Al2GeS (space group I-42d), -1.5% equibiaxial strain in (110) by r²SCAN → volume per atom 21 Å^3/atom
Cs2K2Mg4Sb3As (space group I4mm) by PET-OMat-S+D3(BJ) (machine-learned potential) → volume per atom 32 Å^3/atom